Computed values

Calculations on monoclinic Sn3Si5 in Cm with DFT (PBE) yield an enthalpy of formation of 0.22 eV atom⁻¹. With r2SCAN meta-GGA, we obtain for the Ti_Mo defect in monoclinic MoAg in P21/m (1 in 16) (remark: doubtful: it includes the strain energy of another functional's geometry) a substitution energy of -0.73 eV.